Within rVV10, Cr incorporated on the Sb sublattice in rhombohedral antimony(III) telluride (No. 166) (1 in 14) is found to have a calculated energy gap between occupied and unoccupied states of 0.132 eV.
Within r2SCAN+D3(BJ)-ATM, Ag incorporated on the Pd sublattice in Bi$_2$PdSrO$_6$ (No. 146) (1 in 4) (remark: doubtful: a missing or small moment may come from starting with too little spin, or none) is found to have a calculated energy gap between occupied and unoccupied states of 0.000 eV.
A neutral Ga vacancy (next to 3 P and 1 Sb) in Ga$_4$InP$_4$Sb (No. 44) (30-atom cell) was studied in PBEsol, where its calculated energy gap between occupied and unoccupied states equals 0.000 eV.
Ge incorporated on the P sublattice (next to 2 Al and 2 B) in Al$_3$GaB$_2$P$_6$ (No. 5) (1 in 18) was studied in PBEsol (remark: doubtful: the moment doesn't fit the electron count, so bands are partly filled on this k-mesh), where its calculated energy gap between occupied and unoccupied states equals 0.000 eV.
Within r2SCAN+D4, Hg substituting for In (site 2 of 2) in In4GaB2As7 (Imm2) (1 in 8) is found to have a calculated energy gap between occupied and unoccupied states of 0.000 eV.
A neutral Ag vacancy in AgCuHgGeTe4 (I-4) (32-atom cell) was studied in mBEEF, where its calculated energy gap between occupied and unoccupied states equals 0.000 eV.
Neutral interstitial As in Ga$_3$In$_4$As$_4$Sb$_3$ (No. 8) (42-atom cell) was studied in HSE06, where its calculated energy gap between occupied and unoccupied states equals 0.000 eV.
Within SOGGA, Cd9SnSe8 (Cm) (middle pair) is found to have a calculated energy gap between occupied and unoccupied states of 0.044 eV.
Pt substituting for Ag in chalcopyrite AgGaS2 (I-42d) (25% Pt) was studied in AM05, where its calculated energy gap between occupied and unoccupied states equals 0.000 eV.
Si incorporated on the As sublattice in Ga$_4$NP$_2$As (No. 115) (1 in 4) was studied in MS1, where its calculated energy gap between occupied and unoccupied states equals 0.000 eV.
Co incorporated on the Ti sublattice in columbite titania (6.25% Co) was studied in HSE06, where its calculated energy gap between occupied and unoccupied states equals 1.931 eV, its total spin magnetic moment of the cell equals 1 Bohr magnetons and its maximum atom-resolved spin moment equals 0.986 Bohr magnetons.
Within LDA, Zn substituting for Na in NaBeAs (P63/mmc) (1 in 8) is found to have a calculated energy gap between occupied and unoccupied states of 0.000 eV.
Within DD-PBE0, neutral interstitial P in Al$_2$Ga$_3$InP$_6$ (No. 5) (36-atom cell) is found to have a calculated energy gap between occupied and unoccupied states of 0.632 eV, a total spin magnetic moment of the cell of 1 Bohr magnetons and a maximum atom-resolved spin moment of 0.178 Bohr magnetons.
Within DSH, a neutral Ga-on-I antisite defect (next to 2 Ga, 3 K and 1 Na) in GaNaK$_2$I$_4$ (No. 10) (32-atom cell) is found to have a calculated energy gap between occupied and unoccupied states of 1.665 eV, a total spin magnetic moment of the cell of 2 Bohr magnetons and a maximum atom-resolved spin moment of 0.470 Bohr magnetons.
Within PBEsol, W incorporated on the Pt sublattice in platinum pernitride (No. 205) (1 in 8) is found to have a calculated energy gap between occupied and unoccupied states of 0.000 eV.
A neutral Cu interstitial in InGa5Al2N8 (P3m1) (48-atom cell) was studied in DD-r2SCANH, where its calculated energy gap between occupied and unoccupied states equals 0.000 eV.
Within vdW-DF-C09, Pb incorporated on the Sb sublattice (site 2 of 4) in Bi$_2$Sb$_4$Te$_9$ (No. 156) (1 in 12) is found to have a calculated energy gap between occupied and unoccupied states of 0.000 eV.
A neutral Sb vacancy (next to 4 Al) in InAlSb2 (P-4m2) (32-atom cell) was studied in v2-sregTM, where its calculated energy gap between occupied and unoccupied states equals 0.000 eV.
Within HSE06, a neutral Zn-on-Sb antisite defect in ZnSrSbF (No. 129) (32-atom cell) is found to have a calculated energy gap between occupied and unoccupied states of 0.000 eV.
cubic strontium disilicide was studied in LDA, where its calculated energy gap between occupied and unoccupied states equals 0.000 eV.
Se incorporated on the As sublattice (site 3 of 4) in Ga$_5$InN$_2$As$_4$ (No. 6) (1 in 8) was studied in HSE06, where its calculated energy gap between occupied and unoccupied states equals 0.000 eV.
A neutral Bi-on-Ca antisite in CaCuBi (P31m) (27-atom cell) was studied in HSE06, where its calculated energy gap between occupied and unoccupied states equals 0.000 eV.
Within HSE06, Sb$_4$Te$_3$ (No. 166) is found to have a calculated energy gap between occupied and unoccupied states of 0.064 eV.
Within HSE06, a neutral Ir vacancy in IrRb$_4$O$_4$ (No. 12) (36-atom cell) is found to have a calculated energy gap between occupied and unoccupied states of 0.377 eV, a total spin magnetic moment of the cell of 13 Bohr magnetons and a maximum atom-resolved spin moment of 1.419 Bohr magnetons.
Mg3WN3 (Cmcm) was studied in AM05, where its calculated energy gap between occupied and unoccupied states equals 0.000 eV.
Neutral interstitial Mg in Pb$_5$Mg$_2$Se$_7$ (No. 2) (28-atom cell) was studied in PBEsol, where its calculated energy gap between occupied and unoccupied states equals 0.000 eV.
A neutral interstitial Cu atom in YSO (No. 64) (36-atom cell) was studied in r2SCAN-L, where its calculated energy gap between occupied and unoccupied states equals 0.000 eV.
Within r2SCAN, Ge incorporated on the Nb sublattice in B-niobium(V) oxide (1 in 8) is found to have a calculated energy gap between occupied and unoccupied states of 0.866 eV.
Ir incorporated on the Hf sublattice in hafnon (hafnium orthosilicate) (1 in 8) was studied in TASK, where its calculated energy gap between occupied and unoccupied states equals 0.625 eV.
A neutral Ge vacancy (next to 2 Ge and 2 Si) in ordered Si$_{0.5}$Ge$_{0.5}$ (No. 146) (32-atom cell) was studied in HSE06, where its calculated energy gap between occupied and unoccupied states equals 0.000 eV.
Si incorporated on the Ga sublattice in GaIn$_3$P$_2$Sb$_2$ (No. 1) (1 in 4) was studied in LDA, where its calculated energy gap between occupied and unoccupied states equals 0.000 eV.
P substituting for S (site 4 of 4) in MnSb2S4 (P-1) (1 in 16) was studied in v2-sregTM (remark: not the ground state; doubtful: the moment doesn't fit the electron count, so bands are partly filled on this k-mesh), where its calculated energy gap between occupied and unoccupied states equals 0.000 eV.